Calculated properties

one H atom on free-standing monolayer h-BN with a divacancy; rev-vdW-DF2 on r2SCAN+rVV10 geometries (remark: r2SCAN+rVV10 missed the one such barrier measured; partly strain, at r2SCAN+rVV10's lattice constant); ΔE from the free atom to the saddle point for through-sheet diffusion -4.50 eV; energy relative to ½ H2 (at the transition state for passing through) -2.08 eV; energy relative to an adatom on the pristine sheet (at the transition state for passing through) -4.43 eV